Calculated properties

Within r2SCAN, Sc_Zr–Sc_Zr in monoclinic zirconium oxide (charge 0, atom: Sc with 7 O at 2.08 to 2.31 Å, part of the defect) is found to have a net Bader charge on Sc in the ground state of 2.11 e.
Mg_Sc–F_O in bixbyite scandium(III) oxide (charge 0, on the Sc site with 6 O at 2.12 Å, atom: Sc with 5 O at 2.05 to 2.15 Å and 1 F at 2.17 Å, 2.2 Å from the defect) was studied in r2SCAN, where its net Bader charge on Sc in the ground state equals 2.07 e and its change in Sc Bader charge relative to the perfect crystal equals 0.00 e.